DFT results

PET-MAD-S 1.6 (machine-learned potential) run on ordered RbCl0.5Br0.5 [#123] finished: V/N = 33.0 A^3/atom
GGA-PBEsol run on Mo3Co2Si3 [#63] finished: near-Fermi-level density of states (DOS, window half-width ≈ 0.4 eV) = 0.807 states/eV per atom
GGA-PBEsol run on orthorhombic FeTe2, (001) surface, 9.6 Å film finished: mean nearest-neighbor separation = 2.447 Å, slab thickness between the outermost nuclei = 7.682 Å, shortest interatomic contact = 2.410 Å
GGA-PBE run on Re3Ni [#194], (0001) surface, 8.7 Å film finished: near-Fermi-level density of states (DOS, window half-width ≈ 0.2 eV) = 0.622 states/eV per atom
PBE+D3 run on ordered In0.5Ga0.5P [#156], (11-20) surface, 4.0 Å film finished: electron affinity = 3.77 eV
DFT-LDA run on TiNbO4, (100) film, about 10 Å thick ({110} on the underlying tetragonal axes) finished: WF = 5.04 eV
DFT-LDA run on Sn2S3Se [P21/m] (remark: doubtful: it includes the strain energy of another functional's geometry) finished: enthalpy of formation = -0.47 eV per atom
PBE+U run on RbK2AgCr2O8 [#164] (remark: doubtful) finished: mh* (harmonic average over directions) = 6.588 m_0